non-crystalline In$_2$O$_3$, O atom (bonded to 3 In; 3.45 Å from the defect) at an O vacancy holding two H (charge +2; as one H on metal and a hydroxyl; the missing O was bonded to 3 In; nearest metals In at 2.2 Å, In at 2.3 Å, In at 2.4 Å, In at 3.2 Å and In at 3.2 Å) by r2SCAN (remark: such values missed their lab check; a learned potential made the glass) → ¹⁷O C_Q 6.13 MHz, asymmetry parameter of the nuclear quadrupole interaction 0.11
the reaction SiH3Cl* → SiH3* + Cl* on Ru/Si-terminated CsCl-type RuSi(110) precovered with 14.4 Si per nm², 0.97 nm² cell by r2SCAN+rVV10//rev-vdW-DF2 (remark: the same calculation in rev-vdW-DF2 missed its lab check on clean surfaces' barriers) → E$_a$ from the adsorbed reactant 0.95 eV, E$_a$,app (from the gas-phase reactant) 0.63 eV
the reaction CH3CH2I* → CH3CHI* + H* on Rh(111) precovered with 3.0 PF3 per nm², 1.01 nm² cell by RPBE//rev-vdW-DF2 (remark: the barrier may be too high, as the path starts above the reactants' lowest state; any barrier to entering the layer is left out; only an estimate, as no saddle converged; a reactant or product has no intact minimum; further bonds break past the saddle) → E$_a$,app (from the gas-phase reactant) 1.18 eV
interstitial oxygen near the SiO$_2$/Si(001) heterointerface, 1.3 Å into the Si from interface 1, bonded to 2 Si at charge 0, Fermi level at the VBM of Si, against O2 molecules by r2SCAN (remark: one site in one model; the defect moves or rebonds away from this site; not checked against measurements) → formation energy for a defect charge of 0 -4.18 eV
bare Ge(100) showing the p(2×2) buckled-dimer structure, reaction Ti(NMe2)4 → Ti(NMe2)3* + NMe2* (dissociative adsorption), surface cell area 1.28 nm² by rev-vdW-DF2//r2SCAN+rVV10 (remark: r2SCAN+rVV10 missed its lab check on barriers; a higher saddle may lie on the way; a more strongly bound state lies off this path; the saddle covers only a later part of the step) → forward reaction barrier from the adsorbed state 0.36 eV, overall kinetic barrier (largest cumulative energy climb between any state and a later one) 0.36 eV
oxygen-vacancy–hydrogen complex near the interface of o-Hf$_{0.5}$Zr$_{0.5}$O$_2$(100) grown on a-SiO$_2$, depth into orthorhombic Hf$_{0.5}$Zr$_{0.5}$O$_2$ from interface 1: 1.8 Å by HISS (remark: one site in one model; the passivant doesn't stay bonded at the defect; a nearby site is lower; a lower state of another sort isn't counted; includes a wider rearrangement of the stack; its depth differs with its charge; the same calculation in HSE06 missed its lab check) → Fermi energy, from the orthorhombic Hf$_{0.5}$Zr$_{0.5}$O$_2$ VBM, at which charge states +3 and +1 are equally stable 4.10 eV
diamond cubic Si, Pt-H pair (Pt$_\text{Si}$–H$_\text{i}$), lowest-energy configuration for each charge state by r2SCAN (remark: the spin is unsure) → lowest principal value of the defect elastic dipole, q = -1, Fermi energy at the valence-band maximum (expansion positive) -7.5 eV, intermediate principal component of the defect elastic dipole in charge state -1, Fermi energy at the valence-band maximum, positive for a defect that expands the host 1.0 eV, largest elastic dipole eigenvalue at charge -1, Fermi energy at the valence-band maximum (positive if the lattice expands) 8.1 eV
beta-Ga$_2$O$_3$ (space group No. 12), Ca-on-Ga substitution (Ca$_\text{Ga}$), Ga site with 6 O ligands, mean bond length 2.00 Å, net spin moment 1 μB when the charge is 0 and 0 μB when it is -1 by HSE06 + one-dimensional multiphonon theory (remark: the host also self-traps holes; from an extrapolated curve; near or past the s-wave limit, so it only shows fast capture; such values missed their lab check badly, and real capture can be far faster) → hole-capture cross section of the -1 charge state at room temperature, direct multiphonon process 1.3e-12 cm², hole-capture cross section of the -1 charge state at 150 K, direct multiphonon process 2.9e-12 cm², hole-capture cross section of the -1 charge state at 450 K, direct multiphonon process 7.8e-13 cm², direct multiphonon hole capture coefficient at room temperature for the defect in charge state -1 7.9e-06 cm³/s, activation energy of the hole capture cross section near 300 K for charge state -1 -0.03 eV